Simulation summary

crystal  space group  system  theory  remark  result
Ru  P63/mmc  Cu-S pair (Cu on Ru's site and S on Ru's site), 96-site supercell, 2.86 Å apart, on lattice sites 2.71 Å apart, sharing 3 host neighbours  r2SCAN  this method missed its lab check on indium's pairs in Cu and Ag  binding energy (positive for attraction) 0.316 eV
molybdenum  Im-3m  W_Mo + C_i defect complex, 108-site supercell, pair separation 3.54 Å, 2 common host neighbors, C coordinated by 6 Mo  r2SCAN  not checked against measurements  binding energy (positive for attraction) -0.006 eV
1T-HfS2 monolayer, free-standing, with adjacent upper-face and lower-face S vacancies at minimum separation and one Ca atom  -  -  RPBE on r2SCAN+rVV10 geometries  the same calculation in r2SCAN+rVV10 missed its lab check  Eb at the lowest-energy site, relative to the free atom (positive = bound) 2.57 eV; energy at the top of the pass-through barrier, relative to the atom far from the sheet -0.68 eV; energy of the lowest-energy site referenced to the adatom on the pristine sheet 0.41 eV; energy relative to an adatom on the pristine sheet at the transition state for passing through 2.29 eV
nickel monosilicide  Pnma  As_Si–As_Si defect pair, MnP-type structure, 96-site supercell, pair separation 2.80 Å, lattice-site separation 2.65 Å, 2 shared host neighbors  PBEsol on rescaled r2SCAN geometries  not checked against measurements  binding energy (positive for attraction) 0.002 eV
individual Mg atom on a free-standing 1H-MoSe2 monolayer in which O occupies one Se site of the upper Se plane  -  -  rev-vdW-DF2 on r2SCAN+rVV10 geometries  the same calculation in r2SCAN+rVV10 missed its lab check  Eb at the lowest-energy site, relative to the free atom (positive = bound) 1.03 eV; energy at the top of the pass-through barrier, relative to the atom far from the sheet 3.26 eV; energy of the lowest-energy site referenced to the adatom on the pristine sheet -0.68 eV; energy relative to an adatom on the pristine sheet at the transition state for passing through 3.61 eV
one Cs atom on a free-standing h-BN sheet, one layer thick, with a 21.8° grain boundary built from 5-7 dislocation cores with N-N bonds  -  -  rev-vdW-DF2 on r2SCAN+rVV10 geometries  the same calculation in r2SCAN+rVV10 missed its lab check  Eb at the lowest-energy site, relative to the free atom (positive = bound) 0.36 eV; energy at the top of the pass-through barrier, relative to the atom far from the sheet 8.88 eV; energy of the lowest-energy site referenced to the adatom on the pristine sheet -0.06 eV; energy relative to an adatom on the pristine sheet at the transition state for passing through 9.18 eV
Ir  Fm-3m  O-S pair (O off-centre on a vacant Ir site and S off-centre on a vacant Ir site), 108-site supercell  PBEsol on rescaled r2SCAN geometries  the same calculation in r2SCAN missed its lab check on indium's pairs in Cu and Ag; may include binding to the vacancies beside the guests; the two sharing one site, which wasn't tried, may be lower  binding energy of the lowest-energy configuration found (positive = attractive) 0.935 eV
one S atom on suspended monolayer h-BN containing a six-atom single-ring pore edged by 6 atoms, each terminated with one H  -  -  rev-vdW-DF2 on r2SCAN+rVV10 geometries  barely checked against measurements; a lower state that displaces an atom of the sheet isn't counted  binding energy Eb at the lowest-energy site (with respect to the isolated atom, positive for binding) 1.33 eV; energy of the deepest site relative to adsorption on the pristine sheet -0.36 eV
isolated Ga atom on defective free-standing ML 1H-MoTe2 (one V_Te, upper Te sublayer)  -  -  HSE06+rVV10 on r2SCAN+rVV10 geometries  the same calculation in r2SCAN+rVV10 missed its lab check  Eb at the lowest-energy site, relative to the free atom (positive = bound) 3.91 eV; energy at the top of the pass-through barrier, relative to the atom far from the sheet -0.22 eV; energy of the lowest-energy site referenced to the adatom on the pristine sheet -2.27 eV; energy relative to an adatom on the pristine sheet at the transition state for passing through 1.42 eV
single Re atom on S-deficient freestanding monolayer 1T-SnS2, one S atom removed from the top surface  -  -  HSE06+rVV10 on r2SCAN+rVV10 geometries  the same calculation in r2SCAN+rVV10 missed its lab check; a lower state that displaces an atom of the sheet isn't counted  Eb at the lowest-energy site, relative to the free atom (positive = bound) 5.05 eV; energy of the lowest-energy site referenced to the adatom on the pristine sheet -1.02 eV
Al  Fm-3m  Ru-F pair (Ru on Al's site and F off-centre on a vacant Al site), 108-site supercell, 3.42 Å apart, on lattice sites 2.82 Å apart, sharing 1 host neighbour, F beside 3 Al  PBEsol on rescaled r2SCAN geometries  the same calculation in r2SCAN missed its lab check on indium's pairs in Cu and Ag; may include binding to the vacancy beside F; may not be converged with the k-mesh  binding energy (positive for attraction) -0.022 eV
ruthenium monoaluminide  Pm-3m  Mn_Al–Mn_Al defect pair, CsCl-type, 108 sites, relaxed pair distance 3.02 Å, unrelaxed site spacing 2.98 Å, sharing 4 host nearest neighbours, parallel spins  PBEsol on rescaled r2SCAN geometries  not checked against measurements; the lone Mn would take another site where the host is poor in Ru  binding energy (positive for attraction) -0.090 eV
one In atom on free-standing pristine graphene, at 2% biaxial tension  -  -  r2SCAN+rVV10  this method missed its lab check; may not be converged  Eb at the lowest-energy site, relative to the free atom (positive = bound) 1.13 eV; energy at the top of the pass-through barrier, relative to the atom far from the sheet 10.29 eV; adsorption energy at the most stable site relative to bulk In, negative if more stable than the bulk 1.52 eV; energy of the penetration transition state referenced to bulk In 12.94 eV
individual Cd atom on a free-standing 1H-MoTe2 monolayer in which O occupies one Te site of the upper Te plane  -  -  rev-vdW-DF2 on r2SCAN+rVV10 geometries  the same calculation in r2SCAN+rVV10 missed its lab check  Eb at the lowest-energy site, relative to the free atom (positive = bound) 0.41 eV; energy at the top of the pass-through barrier, relative to the atom far from the sheet 2.92 eV; energy of the lowest-energy site referenced to the adatom on the pristine sheet -0.24 eV; energy relative to an adatom on the pristine sheet at the transition state for passing through 3.09 eV
one B atom on free-standing monolayer h-BN with a vacancy cluster of one N and its three nearest neighbours  -  -  r2SCAN+rVV10  barely checked against measurements  binding energy Eb at the lowest-energy site (with respect to the isolated atom, positive for binding) 11.35 eV; energy of the deepest site relative to adsorption on the pristine sheet -10.72 eV
single Ta atom on suspended pristine single-layer 1H-WSe2, 4% biaxial tension applied  -  -  r2SCAN+rVV10  this method missed its lab check  Eb at the lowest-energy site, relative to the free atom (positive = bound) 6.07 eV; adsorption energy at the most stable site relative to bulk Ta, negative if more stable than the bulk 2.23 eV
single C atom on free-standing monolayer 1H-MoS2 with two S vacancies, one per face, as close together as possible  -  -  rev-vdW-DF2 on r2SCAN+rVV10 geometries  barely checked against measurements  binding energy Eb at the lowest-energy site (with respect to the isolated atom, positive for binding) 8.02 eV
nickel monoaluminide  Pm-3m  defect pair of copper and off-center oxygen, each replacing one nickel atom,, CsCl-type, supercell with 108 lattice sites, 4.94 Å apart after relaxation, sites 4.05 Å apart in the perfect lattice, no host neighbours in common, O next to 4 Al and 1 Ni atoms  RPBE on rescaled r2SCAN geometries  not checked against measurements; may include binding to the vacancy beside O  binding energy (positive for attraction) 0.008 eV
copper  Fm-3m  Co_Cu + O_i defect complex, 108-site cell, d_pair = 4.04 Å, 1 host neighbor in common, CN(O–Cu) = 6  PBEsol on rescaled r2SCAN geometries  not checked against measurements  binding energy (positive for attraction) 0.013 eV
Ca adatom on free-standing 1L 1H-WS2 with a WS6 nanopore (one W and all six S bonded to it absent)  -  -  r2SCAN+rVV10  this method missed its lab check; the empty opening is metastable  Eb at the lowest-energy site, relative to the free atom (positive = bound) 5.70 eV; energy at the top of the pass-through barrier, relative to the atom far from the sheet -5.02 eV; adsorption energy at the most stable site relative to bulk Ca, negative if more stable than the bulk -3.46 eV; energy of the penetration transition state referenced to bulk Ca -2.79 eV; energy of the lowest-energy site referenced to the adatom on the pristine sheet -4.48 eV; energy relative to an adatom on the pristine sheet at the transition state for passing through -3.81 eV
one Zr adatom on free-standing monolayer 1T-PtSe2 with one Pt vacancy  -  -  RPBE on r2SCAN+rVV10 geometries  the same calculation in r2SCAN+rVV10 missed its lab check; may not be converged; the atom pulls one of the sheet's from its place; a much deeper state that heals the lattice may be missing  Eb at the lowest-energy site, relative to the free atom (positive = bound) 11.00 eV; energy of the lowest-energy site referenced to the adatom on the pristine sheet -7.71 eV
one cesium atom on an unsupported, defect-free monolayer of 1T-PtS2  -  -  RPBE on r2SCAN+rVV10 geometries  the same calculation in r2SCAN+rVV10 missed its lab check  Eb at the lowest-energy site, relative to the free atom (positive = bound) 1.77 eV; energy at the top of the pass-through barrier, relative to the atom far from the sheet 6.19 eV
one Pb atom on free-standing monolayer 1H-WS2 with O in place of one S of the upper face  -  -  r2SCAN+rVV10  this method missed its lab check  Eb at the lowest-energy site, relative to the free atom (positive = bound) 1.03 eV; energy at the top of the pass-through barrier, relative to the atom far from the sheet 7.06 eV; adsorption energy at the most stable site relative to bulk Pb, negative if more stable than the bulk 2.07 eV; energy of the penetration transition state referenced to bulk Pb 10.17 eV; energy of the lowest-energy site referenced to the adatom on the pristine sheet -0.08 eV; energy relative to an adatom on the pristine sheet at the transition state for passing through 8.01 eV
one Br atom on free-standing monolayer h-BN with a vacancy cluster of one N and its three nearest neighbours  -  -  RPBE-D3(0) on r2SCAN+rVV10 geometries  barely checked against measurements  binding energy Eb at the lowest-energy site (with respect to the isolated atom, positive for binding) 1.64 eV
one C atom on unsupported pristine monolayer WS2 in the 1H phase  -  -  rev-vdW-DF2 on r2SCAN+rVV10 geometries  barely checked against measurements; a lower state that displaces an atom of the sheet isn't counted  binding energy Eb at the lowest-energy site (with respect to the isolated atom, positive for binding) 3.00 eV
one yttrium atom on an unsupported, defect-free monolayer of 1T-PtS2  -  -  rev-vdW-DF2 on r2SCAN+rVV10 geometries  the same calculation in r2SCAN+rVV10 missed its lab check; at its deepest site the atom has taken the place of one Pt, which it pushed off  Eb at the lowest-energy site, relative to the free atom (positive = bound) 6.01 eV
one F atom on free-standing graphene with a divacancy whose 4 rim atoms each carry one H  -  -  rev-vdW-DF2 on r2SCAN+rVV10 geometries  barely checked against measurements  binding energy Eb at the lowest-energy site (with respect to the isolated atom, positive for binding) 2.79 eV; formation energy at the deepest site with ½ F2 as reference -1.61 eV; energy of the deepest site relative to adsorption on the pristine sheet -0.90 eV
single Ca atom on Se-deficient freestanding monolayer 1T-PtSe2, one Se atom removed from the top surface  -  -  r2SCAN+rVV10  this method missed its lab check  Eb at the lowest-energy site, relative to the free atom (positive = bound) 4.47 eV; energy at the top of the pass-through barrier, relative to the atom far from the sheet -2.24 eV; adsorption energy at the most stable site relative to bulk Ca, negative if more stable than the bulk -2.24 eV; energy of the penetration transition state referenced to bulk Ca -0.01 eV; energy of the lowest-energy site referenced to the adatom on the pristine sheet -1.57 eV; energy relative to an adatom on the pristine sheet at the transition state for passing through 0.66 eV
one N atom on free-standing monolayer h-BN with a divacancy  -  -  r2SCAN+rVV10  barely checked against measurements  binding energy Eb at the lowest-energy site (with respect to the isolated atom, positive for binding) 6.80 eV; formation energy at the deepest site with ½ N2 as reference -2.03 eV; energy of the deepest site relative to adsorption on the pristine sheet -6.62 eV
one O atom on free-standing graphene with a trivacancy  -  -  rev-vdW-DF2 on r2SCAN+rVV10 geometries  barely checked against measurements  binding energy Eb at the lowest-energy site (with respect to the isolated atom, positive for binding) 7.45 eV; formation energy at the deepest site with ½ O2 as reference -4.38 eV; energy of the deepest site relative to adsorption on the pristine sheet -5.27 eV
columbium  Im-3m  Ti_Nb + O_i defect complex, 108-site supercell, pair separation 1.95 Å, 4 common host neighbors, O coordinated by 5 Nb  RPBE on rescaled r2SCAN geometries  not checked against measurements  binding energy (positive for attraction) 0.478 eV
copper dialuminide  I4/mcm  Mn_Cu + C_i defect complex, θ phase, supercell of 96 sites, pair separation 5.69 Å, no common host neighbour, C coordinated by 4 Al  r2SCAN  not checked against measurements; the functionals find different magnetic states; may not be converged with the k-mesh  binding energy (positive for attraction) -0.028 eV